* Cd4HgS4Te (space group Imm2, no. 44): r²SCAN shear modulus (Hill average) 15.54 GPa, Young's modulus (Hill average) 42.63 GPa, Poisson's ratio (Hill average) 0.372, longitudinal speed of sound in a polycrystal 3.720 km/s, transverse speed of sound in a polycrystal 1.681 km/s
* CuGa4MnSe8 (space group R3m, no. 160): PET-OMat-S (machine-learned potential) shear modulus (Hill average) 20.74 GPa, Young's modulus (Hill average) 55.96 GPa, elastic constant C11 97.78 GPa, elastic constant C12 44.85 GPa, elastic constant C13 40.37 GPa, elastic constant C33 110.7 GPa
* MnFe3Pd (space group I4mm, no. 107): PET-OMat-S (machine-learned potential) shear modulus (Hill average) 48.70 GPa, Young's modulus (Hill average) 128.4 GPa, elastic constant C11 153.9 GPa, elastic constant C12 81.10 GPa, elastic constant C13 111.1 GPa, elastic constant C33 152.9 GPa
* Y2S2Se (space group C2): MACE-MPA-0+D3(BJ) (machine-learned potential) shear modulus (Hill average) 26.32 GPa, Young's modulus (Hill average) 66.04 GPa, highest zone-centre vibration of the computed cell 308.8 cm⁻¹, energy relative to the Immm order 11.12 meV/atom, Poisson's ratio (Hill average) 0.254, longitudinal speed of sound in a polycrystal 4.442 km/s